According to r²SCAN, ZrNbW4 in F-43m has an avg. Bader vol. (Zr) of 13.7 Å^3, an avg. Bader vol. (Nb) of 15.9 Å^3 and an avg. Bader vol. (W) of 19.5 Å^3.
According to r²SCAN, trigonal Al₃Fe₈Sc in P3m1, trigonal has an unscreened plasma frequency of 1.76 eV, a square root of the mean-square Fermi velocity of 1.41 ×10⁵ m/s, a ρ_0λ product of 26.1 ×10⁻¹⁶ Ω m², a minimum plasma energy ħω_p of 1.44 eV, a largest principal plasma frequency of 1.90 eV and a resistivity × MFP along the best axis of 22.8 ×10⁻¹⁶ Ω m².
According to r²SCAN, monoclinic C₁₂H₆N₂S₄ in P2₁/c, monoclinic has a r2SCAN band gap without spin-orbit coupling of 1.87 eV.
According to r²SCAN+rVV10, Sb(SeH)Se in Pnma has an average volume per atom of 23 A^3/atom.